KTlGe2Br6 [R3]
functional: GGA-PBEsol
lowest optical phonon at the zone centre (negative if imaginary): 26.29 cm⁻¹